Calculated properties

bond cleavage in HCOOH* yielding HCOO* and H* on the (10-15) facet of Ru after preadsorption of 1.8 C5H4Et per nm², 1.69 nm² cell | harmonic transition-state theory on RPBE//rev-vdW-DF2 (remark: any barrier to entering the layer is left out) | log10 of the reaction probability per collision from the gas (300 °C, if the layer doesn't block it) -2.5